hexagonal La₂O₃ (P3̄m1), copper replacing lanthanum, charge +2, spin 1, about C1 symmetry, nucleus: La with 7 O at 2.29 to 2.69 Å, 2.67 Å from the atom with the most spin by HSE (remark: a lower, rearranged state exists; the isotropic part lacks core polarization) => isotropic ¹³⁹La hyperfine coupling a -3.98 MHz, axial ¹³⁹La hyperfine coupling b (A∥ = a + 2b) 16.0 MHz